Calculated properties

DFT-HSE06 run on monoclinic hafnium dioxide, tin-niobium pair (Sn_Hf–Nb_Hf), charge -2, spin 1/2, about C1 symmetry, nucleus: O with 3 Hf at 2.07 to 2.32 Å and 1 Nb at 2.27 Å, 2.27 Å from the atom with the most spin finished: ¹⁷O isotropic hyperfine coupling constant = -0.45 MHz, electron–nuclear dipolar coupling constant T for ¹⁷O (A∥ = A_iso + 2T) = -3.30 MHz, Voronoi atomic spin population ρ = 0.030 electrons, atomic p spin population ρ_p (PAW sphere) = 0.006 electrons